Calculations on amorphous Mg0.7Be0.3O1 on 4H-SiC with dielectric-dependent PBE0 (remark: a learned potential made the glass) yield a calculated insulator bandgap Eg of 6.318 eV.
With dielectric-dependent PBE0, we obtain for the 4H-SiC–amorphous Ga2Zr2O7 interface (remark: a learned potential made the glass) a calculated insulator bandgap Eg of 5.647 eV.
With dielectric-dependent PBE0, we obtain for amorphous Y0.8Ga0.2O0.91N0.39 on 4H-SiC (remark: a learned potential made the glass) a calculated insulator bandgap Eg of 3.804 eV.
With dielectric-dependent PBE0, we obtain for the single-layer molybdenum disulfide–amorphous B0.9Al0.1O1.5 interface (remark: a learned potential made the glass; this method failed its lab check) a calculated insulator bandgap Eg of 10.032 eV.
Calculations on the 3C-SiC–amorphous Si0.8Hf0.2O1.71N0.19 interface with dielectric-dependent PBE0 (remark: a learned potential made the glass; this method failed its lab check) yield a calculated insulator bandgap Eg of 7.557 eV.
Calculations on the gallium nitride–amorphous Al0.5Hf0.5O1.5N0.17 interface with dielectric-dependent PBE0 (remark: a learned potential made the glass) yield a calculated insulator bandgap Eg of 5.746 eV.
Calculations on amorphous Sr0.6Ta0.4O1.6 on monolayer MoS2 with dielectric-dependent PBE0 (remark: a learned potential made the glass; this method failed its lab check) yield a calculated insulator bandgap Eg of 6.162 eV.
With dielectric-dependent PBE0, we obtain for the gallium nitride–amorphous Sm0.7Si0.3O1.65 interface (remark: a learned potential made the glass; 4f levels left out) a calculated insulator bandgap Eg of 6.104 eV.
Calculations on the silicon–amorphous Al0.7Si0.3O1.65 interface with dielectric-dependent PBE0 (remark: a learned potential made the glass; this method failed its lab check) yield a calculated insulator bandgap Eg of 7.867 eV.
Calculations on the single-layer molybdenum disulfide–amorphous HfN0.52O1.22 interface with dielectric-dependent PBE0 (remark: a learned potential made the glass; this method failed its lab check) yield a calculated insulator bandgap Eg of 4.308 eV.
Calculations on the silicon–amorphous Al2Zr2O7 interface with dielectric-dependent PBE0 (remark: a learned potential made the glass; this method failed its lab check) yield a calculated insulator bandgap Eg of 6.334 eV.
Calculations on the gallium nitride–amorphous Si0.6B0.4O0.72N0.72 interface with dielectric-dependent PBE0 (remark: a learned potential made the glass) yield a calculated insulator bandgap Eg of 6.739 eV.
Calculations on the single-layer tungsten diselenide–amorphous Sc0.8Ho0.2O1.09N0.27 interface with dielectric-dependent PBE0 (remark: a learned potential made the glass; this method failed its lab check; 4f levels left out) yield a calculated insulator bandgap Eg of 4.447 eV.
With dielectric-dependent PBE0, we obtain for amorphous Si0.9Ti0.1O1.71N0.19 on 4H-SiC (remark: a learned potential made the glass) a calculated insulator bandgap Eg of 7.402 eV.
Calculations on amorphous Si0.9B0.1O1.95 on 4H-SiC with dielectric-dependent PBE0 (remark: a learned potential made the glass) yield a calculated insulator bandgap Eg of 10.020 eV.
Calculations on the 4H-SiC–amorphous Ca0.8Nb0.2O1.11N0.12 interface with dielectric-dependent PBE0 (remark: a learned potential made the glass) yield a calculated insulator bandgap Eg of 4.915 eV.
With dielectric-dependent PBE0, we obtain for the 4H-SiC–amorphous Nb0.8P0.2O2.5 interface (remark: a learned potential made the glass) a calculated insulator bandgap Eg of 5.369 eV.
Calculations on the gallium nitride–amorphous PScO4 interface with dielectric-dependent PBE0 (remark: a learned potential made the glass) yield a calculated insulator bandgap Eg of 8.209 eV.
Calculations on amorphous Hf0.5In0.5O1.5N0.17 on 4H-SiC with dielectric-dependent PBE0 (remark: a learned potential made the glass) yield a calculated insulator bandgap Eg of 3.605 eV.
With dielectric-dependent PBE0, we obtain for the single-layer tungsten diselenide–amorphous TaN0.24O2.14 interface (remark: a learned potential made the glass; this method failed its lab check) a calculated insulator bandgap Eg of 4.783 eV.
With dielectric-dependent PBE0, we obtain for the 4H-SiC–amorphous PN0.24O2.14 interface (remark: a learned potential made the glass) a calculated insulator bandgap Eg of 8.677 eV.
Calculations on the gallium nitride–amorphous Ba0.7Al0.3O1.15 interface with dielectric-dependent PBE0 (remark: a learned potential made the glass) yield a calculated insulator bandgap Eg of 4.726 eV.
With dielectric-dependent PBE0, we obtain for the 4H-SiC–amorphous Mg0.8La0.2O1.1 interface (remark: a learned potential made the glass) a calculated insulator bandgap Eg of 5.428 eV.
With dielectric-dependent PBE0, we obtain for the gallium nitride–amorphous Sr2Tb2O5 interface (remark: a learned potential made the glass; 4f levels left out) a calculated insulator bandgap Eg of 4.953 eV.